Calculated properties

| formula | space group | theory | magnetic moment [μB per atom] |
|---|---|---|---|
| cubic tantalum monoboride (TaB) | Fm-3m, no. 225 | DFT-PBE | 0.00 |
| tetragonal KBiFe2O5 | P4/mmm, no. 123 | r2SCAN+rVV10 | 0.00 |
| monoclinic LuPaIr2 | C2/m, no. 12 | DFT-PBEsol | 0.00 |
| CsAg2AuTe2 | C2/c | DFT (r2SCAN) | 0.00 |
| LiNi2O2F | P4/nmm | r2SCAN+U | 0.00 |
| orthorhombic Ti3Co2PdSb3 | Imm2, no. 44 | DFT (r2SCAN) | 0.00 |
| chalcopyrite TlAgTe2 | - | DFT (r2SCAN) | 0.00 |
| cubic He2MnMoF6 | Fm-3m, no. 225 | DFT (r2SCAN) | 0.30 |